Calculated properties

With DFT-PBEsol, we obtain for Au2Cu3InSn6 in P-3m1 an average DOS within approximately ±0.4 eV of the Fermi level of 0.404 states/eV per atom.

Calculations on hexagonal ZrWN<sub>2</sub> in P-6 with rev-vdW-DF2 yield an average DOS within approximately ±0.4 eV of the Fermi level of 0.172 states/eV per atom.

Calculations on a neutral Mn monovacancy in orthorhombic CrMn<sub>2</sub>C in Cmcm (simulation box of 24 atoms) with DFT (r2SCAN) yield an average DOS within approximately ±0.4 eV of the Fermi level of 0.925 states/eV per atom.

Calculations on a neutral Al interstitial in LaGa3Al in I4mm (25-atom cell) with r2SCAN+SOC yield an average DOS within approximately ±0.4 eV of the Fermi level of 0.409 states/eV per atom.

With WC, we obtain for orthorhombic Ti<sub>5</sub>SiCN<sub>3</sub> in Imm2 an average DOS within approximately ±0.4 eV of the Fermi level of 0.422 states/eV per atom.

Calculations on calcium replacing erbium (Ca_{Er}) in ErPd2Si2 in I4/mmm, No. 139 (1 in 5) with BEEF-vdW yield an average DOS within approximately ±0.4 eV of the Fermi level of 1.083 states/eV per atom, a spin polarization ratio near the Fermi energy of -52.79 %, a net spin magnetization integrated over the cell of 10.18 μB and a maximum site-projected spin moment of 2.517 μB.

With GFN1-xTB (tight binding), we obtain for a neutral Si vacancy in Ge3Si2C in I-4m2 (54-atom cell) an average DOS within approximately ±0.4 eV of the Fermi level of 0.177 states/eV per atom.

Calculations on a neutral Si-on-Ag antisite defect (site 4 of 4) in tetragonal CaAg<sub>4</sub>Al<sub>8</sub>Si in P4mm (simulation box of 28 atoms) with LAK yield an average DOS within approximately ±0.4 eV of the Fermi level of 0.261 states/eV per atom.

With hybrid DFT (HSE06), we obtain for Al substituting for Co in orthorhombic CoGaGe in Pnma (1 of 8 replaced) an average DOS within approximately ±0.4 eV of the Fermi level of 0.317 states/eV per atom.

Calculations on a neutral Y monovacancy (next to 3 S and 3 Se) in rhombohedral Y<sub>8</sub>PtSe<sub>3</sub>S<sub>4</sub> in R-3m (simulation box of 64 atoms) with DFT (LDA) yield an average DOS within approximately ±0.4 eV of the Fermi level of 0.448 states/eV per atom.

With DFT (r2SCAN), we obtain for hexagonal V<sub>2</sub>MoB<sub>6</sub> in P6/mmm an average DOS within approximately ±0.4 eV of the Fermi level of 0.393 states/eV per atom.

With DFT (r2SCAN), we obtain for tetragonal LaRu<sub>2</sub>In<sub>2</sub>B in P4/mmm an average DOS within approximately ±0.4 eV of the Fermi level of 0.407 states/eV per atom.

Calculations on a neutral Cu vacancy in InCuGa2O4 in C2/m (32-atom cell) with r2SCAN+SOC yield an average DOS within approximately ±0.4 eV of the Fermi level of 0.118 states/eV per atom.

With HSEsol, we obtain for a neutral vanadium monovacancy in hexagonal VS (vanadium(II) sulfide) in P-6m2 (simulation box of 36 atoms) an average DOS within approximately ±0.4 eV of the Fermi level of 0.501 states/eV per atom.

With HISS, we obtain for Hf substituting for Ga in V<sub>2</sub>GaC MAX phase (1 of 8 replaced) an average DOS within approximately ±0.4 eV of the Fermi level of 0.371 states/eV per atom.

With HSE12s, we obtain for Pd substituting for Au in trigonal Y<sub>3</sub>Au<sub>2</sub>Al<sub>3</sub> in P31m (1 of 6 replaced) an average DOS within approximately ±0.4 eV of the Fermi level of 0.510 states/eV per atom.

With SOGGA, we obtain for Sc substituting for Y in monoclinic YRuAl<sub>11</sub> in C2/m (1 of 4 replaced) an average DOS within approximately ±0.4 eV of the Fermi level of 0.430 states/eV per atom.

Calculations on Fe substituting for Cu in tetragonal YZrCu<sub>4</sub>Si<sub>4</sub> in P4/mmm (dopant: Fe, 12.5%) with hybrid DFT (HSE06) yield an average DOS within approximately ±0.4 eV of the Fermi level of 0.205 states/eV per atom, a spin polarization ratio near the Fermi energy of -11.22 % and a maximum site-projected spin moment of 2.307 μB.

With rev-vdW-DF2, we obtain for trigonal Pt<sub>4</sub>SSe<sub>5</sub>Te<sub>2</sub> in P3m1 an average DOS within approximately ±0.4 eV of the Fermi level of 0.313 states/eV per atom.

Calculations on Fe substituting for Co in tetragonal YCo<sub>2</sub>Si<sub>2</sub> in I4/mmm (dopant: Fe, 25%) with DFT-PBEsol yield an average DOS within approximately ±0.4 eV of the Fermi level of 0.570 states/eV per atom.

Calculations on a neutral Sc monovacancy in tetragonal Sc<sub>2</sub>ZrGaN in P4/mmm (simulation box of 30 atoms) with mBEEF yield an average DOS within approximately ±0.4 eV of the Fermi level of 0.478 states/eV per atom.

Calculations on Al substituting for Ge in hexagonal SrCo<sub>3</sub>Ge<sub>2</sub> in P6/mmm (1 of 12 replaced) with DFT-PBEsol yield an average DOS within approximately ±0.4 eV of the Fermi level of 1.039 states/eV per atom.

Calculations on tetragonal CrCo<sub>2</sub>Zn<sub>2</sub> in I4/mmm with TM yield an average DOS within approximately ±0.4 eV of the Fermi level of 0.735 states/eV per atom.

Calculations on a neutral As monovacancy (site 4 of 6) in monoclinic NbMo<sub>3</sub>As<sub>6</sub> in Cm (simulation box of 30 atoms) with DFT (r2SCAN) yield an average DOS within approximately ±0.4 eV of the Fermi level of 0.446 states/eV per atom.

With vdW-DF3-opt1, we obtain for a neutral Ge vacancy in Mo2Ru3Si3Ge2 in P2/m (30-atom cell) an average DOS within approximately ±0.4 eV of the Fermi level of 0.537 states/eV per atom.

With DFT-PBEsol, we obtain for a neutral Zn monovacancy in rhombohedral Zn<sub>3</sub>Ga<sub>5</sub> in R-3m (simulation box of 32 atoms) (remark: doubtful) an average DOS within approximately ±0.4 eV of the Fermi level of 0.373 states/eV per atom.

Calculations on a neutral Cu monovacancy in tetragonal CaCu<sub>2</sub>P<sub>2</sub> in I4/mmm (simulation box of 25 atoms) with N12 yield an average DOS within approximately ±0.4 eV of the Fermi level of 0.214 states/eV per atom.

Calculations on orthorhombic Zr<sub>5</sub>Ti<sub>3</sub>Au<sub>2</sub>Ag<sub>2</sub> in Imm2 with DFT (r2SCAN) yield an average DOS within approximately ±0.4 eV of the Fermi level of 0.711 states/eV per atom and an energy of mixing ΔE<sub>mix</sub> (reference states: Zr<sub>4</sub>AuAg and Ti<sub>4</sub>AuAg, both in space group P4/mmm) of 27.9 meV/atom.

With DFT (r2SCAN), we obtain for orthorhombic Sn<sub>2</sub>SSe<sub>2</sub>Te in Imm2 an average DOS within approximately ±0.4 eV of the Fermi level of 0.147 states/eV per atom, a Hill-averaged shear modulus G<sub>H</sub> of 20.24 GPa, a VRH Young's modulus of 51.03 GPa, a ν<sub>VRH</sub> of 0.261, a longitudinal sound speed in the polycrystalline material of 3.384 km s⁻¹ and a polycrystalline transverse sound velocity of 1.926 km s⁻¹.

With TM, we obtain for C substituting for P (next to 3 Mo and 3 Ta) in trigonal TaWMo<sub>2</sub>P<sub>4</sub> in P3m1 (1 of 16 replaced) an average DOS within approximately ±0.4 eV of the Fermi level of 0.389 states/eV per atom.

Calculations on O substituting for N in hexagonal Ba<sub>3</sub>CrN<sub>3</sub> in P6<sub>3</sub>/m (1 of 12 replaced) with DFT (r2SCAN) yield an average DOS within approximately ±0.4 eV of the Fermi level of 0.132 states/eV per atom, a spin polarization ratio near the Fermi energy of 0.96 %, a net spin magnetization integrated over the cell of 1 μB and a maximum site-projected spin moment of 0.787 μB.

Calculations on a neutral Au-on-Mn antisite defect in tetragonal NbMnAu<sub>2</sub> in P4/mmm (simulation box of 32 atoms) with hybrid DFT (HSE06) yield an average DOS within approximately ±0.4 eV of the Fermi level of 0.464 states/eV per atom, a spin polarization ratio near the Fermi energy of 1.76 %, a net spin magnetization integrated over the cell of 4.621 μB and a maximum site-projected spin moment of 4.455 μB.